Computed values

La2Al2Se3S in Pm was studied in DFT-HSE06 (remark: doubtful: the cell and its end members may not have kept one structure), where its energy of mixing from LaAlSe2 and LaAlS2 in the Pmn21 structure equals 9.353 meV/atom.